DFT results

the reaction Al(CH3CH(CH2)CH3)(MeCp)* → Al(MeCp)* + CH3CH(CH2)CH3* on Al-terminated D023-ZrAl3(110) by optB88-vdW//rev-vdW-DF2 (remark: the same calculation in rev-vdW-DF2 missed its lab check; the saddle has no imaginary mode on a rigid slab) → activation energy from the adsorbed reactant 0.18 eV
RhCl2(a) → RhCl(a) + Cl(a) on the Rh(100) facet by optB88-vdW//rev-vdW-DF2 (remark: the same calculation in rev-vdW-DF2 missed its lab check) → activation energy from the adsorbed reactant 0.20 eV
RuO4* dissociation to RuO3* + O* on the RuAl(110) surface exposing both Al and Ru by optB88-vdW//rev-vdW-DF2 (remark: the same calculation in rev-vdW-DF2 missed its lab check; it probably has a faster way to split; further bonds break past the saddle) → activation energy from the adsorbed reactant 0.30 eV, Ea,app (from the gas-phase reactant) -6.35 eV
decomposition of surface-bound N2H4 to surface-bound NH2NH and H on Mo(321) with 9.0 coadsorbed CO per nm², supercell area of 1.11 nm² by RPBE//rev-vdW-DF2 (remark: the layer rearranges into a lower form than its reference; the layer has a lower arrangement that the search missed; counts from the reactant's rearranged layer; the search may have missed a lower arrangement of the layer) → activation energy from the adsorbed reactant 1.31 eV
transfer of one hydrogen atom from CH3CHCH2* to the surface, leaving CH2CHCH2*, on RhAl(110) (Al/Rh-terminated, 5.9 preadsorbed Al(CH3)/nm²), supercell area of 1.01 nm² by r2SCAN+rVV10//rev-vdW-DF2 (remark: the same calculation in rev-vdW-DF2 missed its lab check on clean surfaces' barriers; the layer rearranges into a higher form than its reference, and a lower one may exist) → activation energy from the adsorbed reactant 2.53 eV, Ea,app (from the gas-phase reactant) 2.31 eV
the reaction Cu(acac)2* → Cu(acac)* + acac* on Al-terminated θ-CuAl2(001), acac: acetylacetonate by RPBE//rev-vdW-DF2 (remark: the surface itself rearranges; the saddle has no imaginary mode on a rigid slab; it probably has a faster way to split; an earlier saddle may be higher) → activation energy from the adsorbed reactant 0.27 eV
reaction Si2H6* → 2 SiH3* on Ru(10-15) precovered with 2.4 Me-amd per nm², 1.69 nm² cell, Me-amd: N,N'-dimethylacetamidinate by optB88-vdW//rev-vdW-DF2 (remark: the same calculation in rev-vdW-DF2 missed its lab check on clean surfaces' barriers; an adsorbate has partly split; an adsorbed state may be short-lived; it may split as it lands; the barrier may be far too high, as the path may not begin at the reactant's lowest pose; only an estimate, as no saddle converged) → activation energy from the adsorbed reactant 0.57 eV
reaction AlH3(N(CH3)3)* → AlH2(N(CH3)3)* + H* on Al/Co-terminated CoAl(110) precovered with 3.3 PF3 per nm², supercell area of 0.91 nm² by rev-vdW-DF2 (remark: this method missed its lab check on clean surfaces' barriers) → activation energy from the adsorbed reactant 0.03 eV, Ea,app (from the gas-phase reactant) -3.41 eV, difference in gas-referenced transition-state energy between the covered and clean surfaces (covered − clean) 0.00 eV